| Compound | Symmetry | Case | Theory | Result |
|---|---|---|---|---|
| trigonal CdAl | P3̄m1 | superlattice period 2 + 2 | PBEsol | atomic volume 19.0 Å3/atom |
| monoclinic ThCaCs₂Se₄ | P2/m | - | PBEsol | static k value 11.6 |